When a Ta_{Nb} center in NbWTe4 (P-6m2, No. 187) (25% Ta doping) is calculated with DFT-LDA (remark: doubtful: the cells may differ in a second way, such as a distortion that only some of them made, so their differences needn't come from the stated change), the mean density of states in a window of roughly ±0.4 eV centred on EF is 0.458 states/eV per atom.
We ran DFT (PBEsol) on the ordered PbS0.5Se0.5 (010) surface (C2/m, No. 12) (8.4 Å thick film) and found that its ionization energy is 4.51 eV.
We ran DFT (PBEsol) on the (11-20) surface of AgCuClBr (P3m1) (7.9 Å film) and found that its EA is 4.45 eV.
When a neutral V_{Al} center in Li2GaAlTe4 (I-4, No. 82) (32-site supercell) is calculated with AM05 (remark: doubtful: the moment doesn't fit the electron count, so bands are partly filled on this k-mesh), the total magnetic moment per cell is 0.793 μ_B and the maximum atom-resolved spin moment is 0.196 μ_B.
When Mg3Zn2HgO6 (C2, No. 5) is calculated with DFT (PBEsol), the calculated largest energy gap near the Fermi level is 0.944 eV and the calculated energy of the lowest unoccupied state relative to the highest occupied state is 0.944 eV.
We ran EAM (force field) on the (010) surface of TaW (Cmmm) (11.6 Å film) and found that its surface energy per unit area is 2.26 J m-2.
We ran PET-OMat-S (machine-learned potential) on the TaW2Si6 (100) surface (C2/m, No. 12) (4.0 Å thick film) and found that its surface energy per unit area is 1.98 J m-2.
We ran DFT (PBE) on the InPb4Te5 (110) surface (I4/mmm, No. 139) (6.4 Å thick film) and found that its work function Φ is 4.28 eV.
When the (010) surface of ReCoP (Pnma) (5.7 Å film) is calculated with MACE-MPA-0 (machine-learned potential), the surface energy per unit area is 2.46 J m-2.
When a 2D slab of As4S2OSe3 is calculated with DFT-LDA (remark: doubtful: it includes the strain energy of another functional's geometry), the formation enthalpy is -0.17 eV/atom.
When the WMoGeSi3 (010) surface (Amm2, No. 38) (9.1 Å thick film) is calculated with r2SCAN meta-GGA, the surface energy per unit area is 2.20 J m-2.
When a neutral V_{S} center (site 1 of 4) in W3MoS4Te4 (Pm, No. 6) (24-site supercell) is calculated with PBE+D3(BJ), the mean density of states in a window of roughly ±0.4 eV centred on EF is 0.364 states/eV per atom.
When the (10-10) surface of NaBaP (P-62m) (6.8 Å film) is calculated with B3LYP, the EA is 1.58 eV.
When Cd2HgSeTe2 (Imm2, No. 44) is calculated with DFT-LDA (remark: doubtful: it includes the strain energy of another functional's geometry), the formation enthalpy is -0.24 eV/atom.
When a sheet of NbSSe (R3m) (3 layers) is calculated with vdW-DF, the mean density of states in a window of roughly ±0.2 eV centred on EF is 0.911 states/eV per atom.
When the CuPt-ordered Ga0.5In0.5As (11-20) surface (R3m, No. 160) (8.3 Å thick film) is calculated with r2SCAN meta-GGA, the ionization energy is 5.20 eV.
When a 2D slab of HfSnS4 (C2/m, No. 12) (thickness 1 layer) is calculated with PBE+D3(BJ), the EA is 6.20 eV.
We ran PET-OMat-S (machine-learned potential) on the RuRh2CoAl4 (110) surface (P4mm, No. 99) (4.2 Å thick film) and found that its surface energy per unit area is 2.04 J m-2.
When a 2D slab of NbWSe3S (Cm, No. 8) (2-layer-thick film) is calculated with PBE+D3(BJ), the cleavage energy Ecl is 0.64 J m-2.
We ran BLYP on a neutral H_{i} center in L10 PtFe (P4/mmm, No. 123) (32-site supercell) (remark: not the ground state) and found that its mean density of states in a window of roughly ±0.4 eV centred on EF is 1.035 states/eV per atom, its total magnetic moment per cell is 0.000 μ_B and its maximum atom-resolved spin moment is 2.901 μ_B.
We ran DFT-LDA on a (10-10) slab of hafnium(III) nitride (HfN) (P6_3/mmc, No. 194) (10.9 Å thick film) (remark: doubtful: it includes the strain energy of another functional's geometry) and found that its surface energy per unit area is 2.61 J m-2.
We ran DFT (PBE) on Al4P2AsSb (Pmm2, No. 25) and found that its polycrystalline longitudinal sound velocity is 6.134 km s⁻¹, its shear sound speed (polycrystalline) is 3.506 km s⁻¹ and its Debye temperature from elastic constants is 404.3 K.
We ran PET-OMAD-S (machine-learned potential) on Sn2GeSi (P3m1) and found that its isotropic shear modulus μ (Hill approximation) is 19.79 GPa, its Hill-averaged Young's modulus is 52.56 GPa, its C11 is 73.50 GPa, its C12 is 36.12 GPa, its C13 is 35.26 GPa and its C33 is 103.5 GPa.
When a F_{O} center (next to 4 Be) in Be3ZnO4 (Amm2, No. 38) (sublattice concentration 1/16) is calculated with DFT (PBEsol), the calculated largest energy gap near the Fermi level is 2.843 eV and the calculated energy of the lowest unoccupied state relative to the highest occupied state is 0.000 eV.